Simulation summary

1. trigonal MgLaNi2P2 in P-3m1, -1% biaxial strain in the (11-20) plane: LDA atomic volume 15.0 Å3/atom